Calculated properties

r2SCAN+rVV10 gives WRe2Se4 (P-1) a volumetric mass density of 9.81 g/cm3 and a cohesive energy (E_coh) of 5.51 eV/atom.

PBE bands matched to HSE06, with golden-rule ionisation and PBE phonon scattering in an energy-diffusion equation predicts that 1.13 µm of Ga2AsP, doped to 1e15 cm⁻³ has a field for a hole ionization rate of 10⁴ cm⁻¹ of 0.420 MV/cm.

GGA-PBE predicts that Ni3S4 (Fd-3m) has a formation energy from the elements of -0.4 eV/atom. Experimentally, it has a formation enthalpy of -301.2 kJ/mol, or -0.446 eV/atom (298 K).

PBEsol predicts that Al2O3: α-Al2O3 with 1 C, 1 N and 1 H added, and 1 Al removed, in charge state −1, structure 9b4c2d has an energy relative to the initial configuration of -0.60 eV.

r²SCAN predicts that HfCoSn (P-62m) has a net spin moment of 0.0 μB per atom.

GGA-PBE gives the BaAuSi(10-11) surface (P6_3/mmc) a work function Φ of 3.0 eV.

HSE with spin-orbit coupling, exact exchange interpolated by composition predicts that InAs under +1.3% strain has a min(ΔEΓX, ΔEΓL) of 1.21 eV.

r2SCAN+rVV10 gives AlAsO4 (Cmmm) a conduction-band density of states effective mass of 0.35 mₑ, a smallest principal value of the conduction-band effective mass tensor of 0.28 mₑ, a maximum directional electron effective mass of 0.56 mₑ, a splitting between the lowest and next conduction bands at the conduction band minimum of 3.58 eV, a density of states effective mass of holes mdh of 1.33 mₑ and a hole effective mass in the lightest direction of 1.04 mₑ.

r2SCAN+rVV10 predicts that NaHf3Pd4Pt (P4/nmm) has a volumetric mass density of 11.90 g/cm3, an energy above the convex hull of competing phases of 83 meV per atom, a cohesive energy (E_coh) of 5.75 eV/atom and a DOS(EF) of 0.38 per eV per atom.

r2SCAN+rVV10 gives PbGeS2 (P21) a calculated bandgap of 1.2 eV.

HSE06+D3 gives ThCdAsN (R-3m) a calculated smallest direct gap of 1.32 eV, a volumetric mass density of 9.03 g/cm3 and an energy above the convex hull of competing phases of -58 meV per atom.

r2SCAN+rVV10 predicts that ScCuZnP2 (P3m1) has a formation energy from the elements of -0.8 eV/atom.